The (110) surface of Tl2Fe3S4 in Ibam (ending in Tl over 2 S) was studied in r2SCAN, where its magnetic moment within the atomic spheres of the uppermost Fe atoms equals 2.90 Bohr magnetons. the (010) Lu₂Cu(SO₄)₂(TeO₃)₂ surface in #2 (outermost layer O, subsurface 2 O) was studied in r2SCAN, where its magnetic moment within the atomic spheres of the uppermost Cu atoms equals 0.69 Bohr magnetons. the (100) Ca₃MnFe₂O₈ surface in #4 (outermost layer 2 O, subsurface O) was studied in r²SCAN+U, where its magnetic moment within the atomic spheres of the uppermost Fe atoms equals 3.55 Bohr magnetons and its magnetic moment within the atomic spheres of the uppermost Mn atoms equals 2.54 Bohr magnetons. The (001) surface of Ce2CrN3 in Immm (ending in N over Ce) was studied in r2SCAN, where its magnetic moment within the atomic spheres of the uppermost Cr atoms equals 2.05 Bohr magnetons. Within r²SCAN+U, the (001) Ruddlesden-Popper Sr₃Mn₂O₇ surface (outermost layer O, subsurface Sr) is found to have a magnetic moment within the atomic spheres of the uppermost Mn atoms of 2.53 Bohr magnetons. Within r2SCAN, the (011) CaV₃Sb₄ surface in #69 (outermost layer Sb, subsurface Sb and V) is found to have a magnetic moment within the atomic spheres of the uppermost V atoms of 1.89 Bohr magnetons. the (210) rocksalt manganese(II) selenide surface (outermost layer MnSe, subsurface MnSe) was studied in r2SCAN, where its magnetic moment within the atomic spheres of the uppermost Mn atoms equals 4.26 Bohr magnetons. Within r²SCAN+U, the (010) surface of Fe10O11 in P-1 (ending in half a plane of O over Fe and O) is found to have a magnetic moment within the atomic spheres of the uppermost Fe atoms of 3.20 Bohr magnetons. the (010) FeMo₃S₄ surface in #2 (outermost layer FeS, subsurface S) was studied in r2SCAN, where its magnetic moment within the atomic spheres of the uppermost Fe atoms equals 3.23 Bohr magnetons. the (010) BaCrP₂O₇ surface in #2 (outermost layer 2 O, subsurface Cr) was studied in r²SCAN+U, where its magnetic moment within the atomic spheres of the uppermost Cr atoms equals 3.10 Bohr magnetons. Within r²SCAN+U+rVV10, the (011) C₁₄H₂₈CoN₂O₁₂ surface in #2 (outermost layer HO₂, subsurface H) is found to have a magnetic moment within the atomic spheres of the uppermost Co atoms of 2.62 Bohr magnetons. Within r²SCAN+U, the (100) surface of FeTa2O6 in P42/mnm (ending in 2 O over O) is found to have a magnetic moment within the atomic spheres of the uppermost Fe atoms of 3.25 Bohr magnetons. Within r2SCAN, the (10-11) titanium(II) telluride surface in #194 (outermost layer a half-occupied layer of Ti, subsurface Te) is found to have a magnetic moment within the atomic spheres of the uppermost Ti atoms of 0.94 Bohr magnetons. Within r2SCAN, the (100) FeSbTe surface in #14 (outermost layer Te, subsurface Fe) is found to have a magnetic moment within the atomic spheres of the uppermost Fe atoms of 2.33 Bohr magnetons. Within r2SCAN, the (120) YbS₂ surface in #2 (outermost layer 2 S, subsurface 5 S) is found to have a magnetic moment within the atomic spheres of the uppermost Yb atoms of 0.54 Bohr magnetons. The (20-1) surface of Er3CoSi3 in C2/m (ending in Er over Er2Si) was studied in r2SCAN (remark: 4f moments left out), where its magnetic moment within the atomic spheres of the uppermost Co atoms equals 1.09 Bohr magnetons.